r²SCAN+rVV10 gives Fe2CoGe (No. 123) a near-Fermi-level density of states (DOS, window half-width ≈ 0.2 eV) of 0.661 states/eV per atom, a Fermi-surface average of v_F of 4.143 10⁵ m/s, a spin polarization around the Fermi energy of -47.16 % and a maximum spin magnetic moment on a single atom of 2.875 Bohr magnetons. HSE gives PdNi3Si4 (No. 38) (+2% (100) biaxial strain, out-of-plane dimension fixed) a near-Fermi-level density of states (DOS, window half-width ≈ 0.2 eV) of 0.205 states/eV per atom.